Compound & Symmetry & Theory & Volume per atom [Å³/atom] \\
\hline
InAlO$_{3}$ (indium aluminum oxide) & R3m & MACE-MPA-0 (machine-learned potential) & 11.0 \\
Mo2SeTe3 & P3m1 & PBE+D3(BJ) & 23.0 \\